First-principles data

r2SCAN shifted to the HSE06 gap run on Cr2Cs2O7 (C2/c) finished: static index of refraction (electronic only) = 1.85, ε_inf = 3.44, 589 nm refractive index = 1.91, static electronic birefringence = 0.077, birefringence Δn at 589 nm = 0.086, Abbe number (νd) = 20 [measured: refractive index = 1.95 (at 589 nm, monoclinic crystal)]
r2SCAN shifted to the HSE06 gap run on Cs2SeOF4 (Cmcm) finished: static index of refraction (electronic only) = 1.60, ε_inf = 2.57, 589 nm refractive index = 1.62, static electronic birefringence = 0.059, birefringence Δn at 589 nm = 0.064, Abbe number (νd) = 48
r2SCAN shifted to the HSE06 gap run on PrGaO3 (praseodymium orthogallate) (Pnma) finished: static index of refraction (electronic only) = 2.04, ε_inf = 4.18, 589 nm refractive index = 2.08, static electronic birefringence = 0.035, birefringence Δn at 589 nm = 0.037, Abbe number (νd) = 45
r2SCAN shifted to the HSE06 gap run on TiP4O12 (C2/c) finished: static index of refraction (electronic only) = 1.73, ε_inf = 2.99, 589 nm refractive index = 1.76, static electronic birefringence = 0.106, birefringence Δn at 589 nm = 0.128, Abbe number (νd) = 27
r2SCAN+U shifted to the HSE06 gap run on Mn5SbP6O24 (P1) finished: static index of refraction (electronic only) = 1.76, ε_inf = 3.10, 589 nm refractive index = 1.82, static electronic birefringence = 0.083, birefringence Δn at 589 nm = 0.101, direct absorption edge (α = 1 μm⁻¹) = 2.73 eV
r2SCAN shifted to the HSE06 gap run on BiPbF7 (P21) finished: static index of refraction (electronic only) = 1.71, ε_inf = 2.91, 589 nm refractive index = 1.76, static electronic birefringence = 0.031, birefringence Δn at 589 nm = 0.040, Abbe number (νd) = 17
r2SCAN+rVV10 shifted to the HSE06 gap run on RbPdInCl6 (P312) finished: static index of refraction (electronic only) = 1.77, ε_inf = 3.13, 589 nm refractive index = 1.82, static electronic birefringence = 0.039, birefringence Δn at 589 nm = 0.052, Abbe number (νd) = 18
r2SCAN shifted to the HSE06 gap run on NaKAs2O6 (C2/c) finished: static index of refraction (electronic only) = 1.65, ε_inf = 2.73, 589 nm refractive index = 1.67, static electronic birefringence = 0.059, birefringence Δn at 589 nm = 0.061, Abbe number (νd) = 46
r2SCAN+rVV10 shifted to the HSE06 gap run on PbTmInCl6 (P-31c) finished: static index of refraction (electronic only) = 1.90, ε_inf = 3.62, 589 nm refractive index = 1.96, static electronic birefringence = 0.049, birefringence Δn at 589 nm = 0.053, Abbe number (νd) = 21
r2SCAN shifted to the HSE06 gap run on Sr2As6O11 (P1) finished: static index of refraction (electronic only) = 1.92, ε_inf = 3.69, 589 nm refractive index = 1.97, static electronic birefringence = 0.098, birefringence Δn at 589 nm = 0.108, Abbe number (νd) = 28
r2SCAN shifted to the HSE06 gap run on Hf3In2Cu2Se8 (C2/m) finished: static index of refraction (electronic only) = 3.18, ε_inf = 10.1, 589 nm refractive index = 3.67, static electronic birefringence = 0.216, birefringence Δn at 589 nm = 0.485, direct absorption edge (α = 1 μm⁻¹) = 1.43 eV
r2SCAN+rVV10 shifted to the HSE06 gap run on C10H12O3 (P-1) finished: static index of refraction (electronic only) = 1.69, ε_inf = 2.86, 589 nm refractive index = 1.73, static electronic birefringence = 0.303, birefringence Δn at 589 nm = 0.336, Abbe number (νd) = 28